DFT results

According to PBEsol, tetragonal BaNiAuP(100) (No. 129) (7.7 Å thick film) has a surface energy of 0.9 J/m². According to PBEsol, monoclinic Zr6N5O(010) (No. 12) (9.7 Å thick film) has a surface energy of 3.1 J/m².